Q: What does DFT-HSE06 give for a (0001)-oriented WMo2Se2S4 surface (#156) (outermost layer S, subsurface Mo, S and S, from the bulk band edges)?
A: The ionization potential is 5.58 eV.

Q: What does r2SCAN+rVV10 give for a (10-10)-oriented Na2Se2 surface (#194) (outermost layer Na (out of NaSe2), subsurface 2 Se (out of NaSe2) and 2 Na, from the bulk band edges)?
A: The ionization potential is 3.45 eV.

Q: What does DFT-HSE06 give for a (210)-oriented ordered In0.25Al0.75P surface (#215) (outermost layer In (out of InAl), subsurface P, a half-occupied layer of Al and P, from the bulk band edges)?
A: The ionization potential is 5.39 eV.

Task: estimate the r2SCAN+U result for the (110) surface of CoF2 (Fm-3m) (ending in CoF2 over CoF2, from the bulk band edges).
Answer: ionization potential 6.95 eV

Q: What does DFT-HSE06 give for a (10-12)-oriented 6H-Ba3Cr2WO9 surface (#194) (outermost layer Ba (out of BaO2), subsurface a half-occupied layer of Ba, 2 O (out of BaO2), Cr, 2 O, O, Ba, Cr2W2O8, Ba, O, 2 O, Cr and BaO2, from the bulk band edges)?
A: The ionization potential is 4.30 eV.

Task: estimate the DFT-r2SCAN result for a (110)-oriented cubic Hf3N4 surface (outermost layer a half-occupied layer of Hf, subsurface HfN, from the bulk band edges).
Answer: ionization potential 3.30 eV

Task: estimate the r2SCAN+U result for the (10-14) surface of calcite-type FeBO3 (R-3c) (ending in O over FeBO, from the bulk band edges).
Answer: ionization potential 7.78 eV

Q: What does DFT-r2SCAN give for the (102) surface of tetragonal Ba2YCu3O6 (P4/mmm) (ending in O over CuO (out of CuO2) and Ba, from the bulk band edges)?
A: The ionization potential is 4.07 eV.

Q: What does DFT-HSE06 give for the (100) surface of NaErCl4 (P2/c) (ending in half a plane of Na over Cl, from the bulk band edges) (remark: 4f levels left out)?
A: The ionization potential is 7.58 eV.

Q: What does DFT-r2SCAN give for the (101) surface of tetragonal SiS2 (I-42d) (ending in half a plane of S over S and Si, from the bulk band edges)?
A: The ionization potential is 8.04 eV.

Task: estimate the DFT-HSE06 result for a (001)-oriented ordered Hg0.4Cd0.4Zn0.2Te surface (#119) (outermost layer a half-occupied layer of Hg, subsurface Te and Hg, from the bulk band edges).
Answer: ionization potential 5.18 eV

Q: What does DFT-HSE06 give for a (100)-oriented BaPt2S3 surface (#92) (outermost layer Pt, subsurface S, from the bulk band edges)?
A: The ionization potential is 4.93 eV.